Calculated properties

Task: estimate the GGA-PBEsol result for Sr3SSe2(0 1 0) surface (Immm) (thickness t = 9.2 Å).
Answer: electron affinity 2.29 eV

Task: estimate the r²SCAN result for BiNbO4(1 1 0) surface (Cmc2_1) (thickness t = 7.6 Å).
Answer: electron affinity 4.12 eV